Computed values

- Hf8 N2 O1 (C2/m): r2SCAN meta-GGA plasma frequency ωp 2.48 eV, Fermi-surface rms average of vF 3.05 ×10⁵ m/s, bulk resistivity × electron mean free path 26.5 ×10⁻¹⁶ Ω m², min. plasma freq. 2.39 eV, largest principal plasma frequency 2.60 eV, figure of merit ρλ along the optimal transport axis 24.5 ×10⁻¹⁶ Ω m²